Calculated properties

Compound & Case & Theory & Remark & Result \\
\hline
amorphous In-Ga-Zn oxide (In:Ga:Zn = 1:3:2) & Ga atom (bonded to 6 O; to 5 O without the defect; 2.40 Å from the defect) at interstitial H (charge -1; as a hydroxyl; nearest metals Ga at 2.4 Å, Zn at 2.5 Å, In at 2.6 Å, Zn at 2.8 Å and Zn at 2.8 Å) & LAK on r²SCAN geometries & such values missed their lab check; a learned potential made the glass; metals trap two of the electrons, and in HSE06 such forms are almost never as stable as charge +1 & ⁷¹Ga QCC (C_Q) -13.0 MHz \\
amorphous ternary oxide containing gallium and zinc in a mole ratio of 5 to 1 & Ga atom (bonded to 4 O; 3.67 Å from the defect) at interstitial H (charge +1; as a hydroxyl; nearest metals Ga at 2.4 Å, Zn at 2.5 Å, Zn at 2.5 Å, Ga at 2.6 Å and Ga at 2.8 Å) & HSE06 on r²SCAN geometries & such values missed their lab check; a learned potential made the glass & ⁷¹Ga QCC (C_Q) -20.5 MHz \\
amorphous In-Ga oxide (In:Ga = 1:5) & Ga atom (bonded to 6 O; to 5 O without the defect; 2.57 Å from the defect) at interstitial H (charge -1; as a hydroxyl; nearest metals Ga at 2.6 Å, In at 2.7 Å, Ga at 2.8 Å, Ga at 3.1 Å and Ga at 3.2 Å) & LAK on r²SCAN geometries & such values missed their lab check; a learned potential made the glass; metals trap two of the electrons, and in HSE06 such forms are almost never as stable as charge +1; includes a lasting rearrangement of the glass & ⁷¹Ga QCC (C_Q) 4.1 MHz \\
non-crystalline In–Ga–Zn oxide with [In]:[Ga]:[Zn] = 1:4:1 & Ga atom (neighbours O at 1.79, 1.83 and 1.83 Å; H at 1.76 Å; nearest metal Ga at 3.16 Å; 1.76 Å from the defect) at an O vacancy holding one H (charge +1; as H on metal; the missing O was bonded to 3 Ga; nearest metals Ga at 1.8 Å, Ga at 2.0 Å, Ga at 2.5 Å, Ga at 3.4 Å and In at 3.6 Å) & r²SCAN & such values missed their lab check; a learned potential made the glass & ⁷¹Ga QCC (C_Q) 22.5 MHz; asymmetry η_Q of the quadrupole coupling tensor 0.40 \\
non-crystalline In–Ga–Zn oxide with [In]:[Ga]:[Zn] = 1:3:6 & Ga atom (bonded to 4 O at 1.84 to 1.89 Å), defect-free, quenched sample 7 & LAK on r²SCAN geometries & such values missed their lab check; a learned potential made the glass & ⁷¹Ga QCC (C_Q) 16.7 MHz \\
amorphous ternary oxide containing gallium and zinc in a mole ratio of 2 to 1 & Ga atom (bonded to 4 O at 1.81 to 1.87 Å) (the 3rd highest in coupling of 4 such), defect-free, quenched sample 6 & LAK on r²SCAN geometries & such values missed their lab check; a learned potential made the glass & ⁷¹Ga QCC (C_Q) -13.6 MHz \\
amorphous In-Ga oxide (In:Ga = 1:2) & Ga atom (bonded to 5 O at 1.89 to 1.97 Å), defect-free, quenched sample 3 & LAK on r²SCAN geometries & such values missed their lab check; a learned potential made the glass & ⁷¹Ga QCC (C_Q) -9.8 MHz \\
amorphous Ga-Zn oxide (Ga:Zn = 1:1) & Ga atom (bonded to 4 O; 3.50 Å from the defect) at an O vacancy holding one H (charge -1; as H on metal; the missing O was bonded to 2 Ga and 1 Zn; nearest metals Ga at 1.7 Å, Ga at 2.0 Å, Zn at 2.2 Å, Ga at 3.6 Å and Ga at 3.6 Å) & LAK on r²SCAN geometries & such values missed their lab check; a learned potential made the glass; metals trap two of the electrons & ⁷¹Ga QCC (C_Q) -15.8 MHz \\
amorphous Ga2O3 & Ga atom (neighbours O at 1.88, 1.94, 1.96 and 2.11 Å; H at 1.59 Å; nearest metal Ga at 2.88 Å; 1.59 Å from the defect) at an O vacancy holding one H (charge -1; as H on metal; the missing O was bonded to 3 Ga; nearest metals Ga at 1.5 Å, Ga at 1.7 Å, Ga at 2.0 Å, Ga at 3.1 Å and Ga at 3.3 Å) & HSE06 on r²SCAN geometries & such values missed their lab check; a learned potential made the glass; metals trap two of the electrons & ⁷¹Ga QCC (C_Q) -22.0 MHz; asymmetry η_Q of the quadrupole coupling tensor 0.27 \\
non-crystalline In–Ga–Zn oxide with [In]:[Ga]:[Zn] = 1:2:1 & Ga atom (bonded to 4 O; 3.79 Å from the defect) at an O vacancy with one H 2.4 Å away (charge -1; as H on metal; the missing O was bonded to 3 Ga; the metals nearest to the vacant site are Ga at 1.4 Å, Zn at 2.0 Å, Ga at 2.3 Å, Zn at 3.0 Å and Ga at 3.2 Å) & HSE06 on r²SCAN geometries & such values missed their lab check; a learned potential made the glass; metals trap two of the electrons, and in HSE06 such forms are almost never as stable as charge +1; the sign means little, as η is near 1 & ⁷¹Ga QCC (C_Q) -10.7 MHz \\
amorphous ternary oxide containing gallium and zinc in a mole ratio of 1 to 2 & Ga atom (bonded to 5 O; 3.47 Å from the defect) at an O vacancy (charge 0; the missing O was bonded to 1 Ga and 2 Zn; nearest metals Ga at 1.5 Å, Zn at 1.5 Å, Zn at 2.1 Å, Ga at 3.2 Å and Zn at 3.4 Å) & r²SCAN & such values missed their lab check; a learned potential made the glass & ⁷¹Ga QCC (C_Q) 26.1 MHz; asymmetry η_Q of the quadrupole coupling tensor 0.87 \\
non-crystalline In–Ga–Zn oxide with [In]:[Ga]:[Zn] = 2:3:1 & Ga atom (with a share of the trapped electrons; neighbours O at 1.87, 1.89 and 1.93 Å; nearest metal In at 2.69 Å; 1.6 Å from the defect) at an O vacancy (charge 0; the missing O was bonded to 1 In and 2 Ga; nearest metals Ga at 1.6 Å, In at 1.7 Å, Ga at 2.8 Å, Ga at 3.2 Å and Ga at 3.6 Å) & LAK on r²SCAN geometries & such values missed their lab check; a learned potential made the glass; includes a lasting rearrangement of the glass & ⁷¹Ga QCC (C_Q) -14.7 MHz; asymmetry η_Q of the quadrupole coupling tensor 0.37 \\
non-crystalline In–Ga–Zn oxide with [In]:[Ga]:[Zn] = 3:2:1 & Ga atom (bonded to 5 O at 1.88 to 2.00 Å), defect-free, quenched sample 8 & r²SCAN with semicore states & such values missed their lab check; a learned potential made the glass & ⁷¹Ga QCC (C_Q) 8.9 MHz \\
amorphous In-Ga oxide (In:Ga = 2:1) & Ga atom (bonded to 4 O at 1.76 to 1.95 Å), defect-free, quenched sample 7 & r²SCAN with semicore states & such values missed their lab check; a learned potential made the glass & ⁷¹Ga QCC (C_Q) -29.2 MHz \\
amorphous In-Ga oxide (In:Ga = 3:1) & Ga atom (bonded to 4 O; 3.69 Å from the defect) at interstitial H (charge -1; as H on metal; nearest metals In at 1.7 Å, In at 2.1 Å, In at 2.9 Å, Ga at 3.0 Å and In at 3.6 Å) & LAK on r²SCAN geometries & such values missed their lab check; a learned potential made the glass; usually not the lowest form at this charge; includes a lasting rearrangement of the glass & ⁷¹Ga QCC (C_Q) -20.8 MHz \\
non-crystalline In–Ga–Zn oxide with [In]:[Ga]:[Zn] = 1:1:2 & Ga atom (bonded to 4 O; 2.70 Å from the defect) at an O vacancy (charge +2; the missing O was bonded to 1 In and 2 Ga; nearest metals Ga at 1.8 Å, In at 2.4 Å, Ga at 2.7 Å, Ga at 3.2 Å and In at 3.6 Å) & HSE06 on r²SCAN geometries & such values missed their lab check; a learned potential made the glass & ⁷¹Ga QCC (C_Q) 20.8 MHz \\